Computed values

## WVS2Se2 [P-6m2], on the lattice of WMoS2Se2
PBE results
calculated band gap: 0.00 eV

## Pb3SnRu2O9 [P4/mmm, #123], +2% biaxial strain in the (100) plane
PBEsol results
magnetic moment: 0.24 μB/atom

## Bi2Mn2O3Se2 [I4/mmm, #139], +2% uniaxial strain along [100]
PBE results
remark: not the ground state
magnetic moment: 1.00 μB/atom

## ZrHf3Si4 [Pm, #6]
PET-OMAD-S (machine-learned potential) results
remark: without LO-TO splitting
highest zone-center phonon: 397 cm-1

## wurtzite InN [P63mc, #186], -1.5% uniaxial strain along [0001]
PET-MAD-S 1.6 (machine-learned potential) results
lowest optical phonon at the zone centre (negative if imaginary): 88.73 cm⁻¹

## YScInN3 [P3m1], +0.8% biaxial strain in the (10-10) plane
r2SCAN results
calculated band gap: 1.53 eV

## Ti [Fm-3m, #225]
LDA (VWN) results
density of states within about 0.2 eV of the Fermi level: 1.759 states/eV per atom
mean Fermi velocity: 3.393 10⁵ m/s

## 2H-WSe2, -1% biaxial strain in the (0001) plane
PBE0 results
calculated smallest direct gap: 3.058 eV
observed: unstrained WSe2 (2H, P63/mmc): smallest direct gap 1.78 eV (single crystal, 117 K, A exciton series limit, n = 2 to 5, thickness above 200 nm, exciton absorption series)